zinc-blende GaAs (F-43m), As on Ga's site next to Be on Ga's site, charge +1, atom: Be with 4 As at 2.27 to 2.34 Å, part of the defect / r2SCAN ΔSCF (remark: such values missed their lab check, which had only other elements; one k-point can split like atoms by about 0.3 eV; functionals differ on Be's initial-state shifts) / initial-state part of the Be 1s shift (relative to Be on Ga's site at charge -1) 0.52 eV
4H-silicon carbide (P63mc, #186), Be on the C site, 4H polytype, charge +4, on the C site with 4 Si at 1.89 Å, atom: Be with 3 C at 1.83 Å and 6 Si at 2.31 to 2.39 Å, part of the defect / r2SCAN ΔSCF (remark: such values missed their lab check, which had only other elements; functionals differ on Be's initial-state shifts) / initial-state part of the Be 1s shift (relative to Be on Si's site at charge -2) 5.14 eV / final-state (screening) part of the Be 1s shift (relative to Be on Si's site at charge -2) -0.20 eV
wurtzite gallium(III) nitride, O-Be pair (O_N–Be_Ga), charge 0, atom: Be with 3 N at 1.73 Å, part of the defect / r2SCAN ΔSCF (remark: such values missed their lab check, which had only other elements; functionals differ on Be's initial-state shifts) / initial-state part of the Be 1s shift (relative to Be on Ga's site at charge -1) 0.57 eV / final-state (screening) part of the Be 1s shift (relative to Be on Ga's site at charge -1) 0.29 eV